When a shorted capacitor of polar (Pca21) Hf0.5Zr0.5O2 (001) between W(110) electrodes (8 cation planes thick, ordered alloy, bcc W strained to fit the film, single domain, polarization counted from cubic fluorite, with Si in place of all the outermost cations at its top interface, polarized toward the top interface) is calculated with TASK on r²SCAN+rVV10 geometries (remark: not checked against measurements), the E$_z$ in the film (+z along the out-of-plane polarization) is -1.0 MV/cm.
When (111)-oriented polar orthorhombic HfO$_2$ (space group Pca2_1) between short-circuited (0001)-oriented ruthenium electrodes (6 cation planes thick, hcp Ru strained to fit the film, abrupt single-domain model, polarization counted from cubic fluorite, with 1/2 H added for each outermost cation at its top interface, polarized away from the top interface) is calculated with r²SCAN+rVV10 (remark: not checked against measurements), the E$_z$ in the film (+z along the out-of-plane polarization) is 0.5 MV/cm.